crystal	system	method	remark	result
gaseous TaCl5(PMe3)	name: pentachloro(trimethylphosphine)tantalum	ωB97M-V//ωB97X-D3(BJ)	-	change in the cation's energy on relaxing from the neutral's geometry -0.79 eV; change in the anion's energy on relaxing from the neutral's geometry -0.36 eV
gaseous GaMe2(AsH3)	name: (arsine)dimethylgallium	ωB97M-V//ωB97X-D3(BJ)	-	change in the cation's energy on relaxing from the neutral's geometry -0.99 eV; change in the anion's energy on relaxing from the neutral's geometry -0.49 eV
gaseous SiCl2(NCMe)	name: (acetonitrile)dichlorosilicon	ωB97M-V//ωB97X-D3(BJ)	-	change in the cation's energy on relaxing from the neutral's geometry -0.84 eV
gaseous MoCp(OH)	name: (cyclopentadienyl)(hydroxo)molybdenum	ωB97M-V//ωB97X-D3(BJ)	-	change in the cation's energy on relaxing from the neutral's geometry -0.22 eV; change in the anion's energy on relaxing from the neutral's geometry -0.02 eV
gaseous IrOCl3	name: trichlorooxoiridium	ωB97M-V//ωB97X-D3(BJ)	-	change in the cation's energy on relaxing from the neutral's geometry -0.25 eV
gaseous GaMe2Br	name: bromodimethylgallium	ωB97M-V//ωB97X-D3(BJ)	-	change in the cation's energy on relaxing from the neutral's geometry -0.44 eV
gaseous Ga(SH)3	name: tris(sulfanyl)gallium	ωB97M-V//ωB97X-D3(BJ)	-	change in the cation's energy on relaxing from the neutral's geometry -0.51 eV
gaseous Cu(PH3)	name: (phosphine)copper	ωB97M-V//ωB97X-D3(BJ)	-	change in the cation's energy on relaxing from the neutral's geometry -0.11 eV; change in the anion's energy on relaxing from the neutral's geometry (the anion is in loosely held pieces) -0.51 eV
gaseous SnH3(NHtBu)	name: (tert-butylamido)trihydridotin	ωB97M-V//ωB97X-D3(BJ)	-	change in the cation's energy on relaxing from the neutral's geometry -0.61 eV
gaseous SnMeI2	name: diiodo(methyl)tin	ωB97M-V//ωB97X-D3(BJ)	-	change in the cation's energy on relaxing from the neutral's geometry -0.82 eV; change in the anion's energy on relaxing from the neutral's geometry -0.76 eV
gaseous Mo(NH2)4	name: tetraamidomolybdenum	ωB97M-V//ωB97X-D3(BJ)	-	change in the cation's energy on relaxing from the neutral's geometry -0.12 eV
gaseous Zn(OH)(Me-amd)	name: (N,N'-dimethylacetamidinato)(hydroxo)zinc	ωB97M-V//ωB97X-D3(BJ)	-	change in the cation's energy on relaxing from the neutral's geometry -0.16 eV
gaseous TaI3	name: tantalum triiodide	ωB97M-V//ωB97X-D3(BJ)	a ground state's spin is unsure	change in the cation's energy on relaxing from the neutral's geometry -0.12 eV; change in the anion's energy on relaxing from the neutral's geometry -0.23 eV
gaseous Zn(NHtBu)	name: (tert-butylamido)zinc	ωB97M-V//ωB97X-D3(BJ)	the ion is at best metastable	change in the cation's energy on relaxing from the neutral's geometry -0.20 eV
gaseous MoF	name: molybdenum monofluoride	ωB97M-V//ωB97X-D3(BJ)	-	change in the cation's energy on relaxing from the neutral's geometry -0.06 eV
gaseous MnH(CO)	name: carbonylhydridomanganese	ωB97M-V//ωB97X-D3(BJ)	-	change in the cation's energy on relaxing from the neutral's geometry -0.61 eV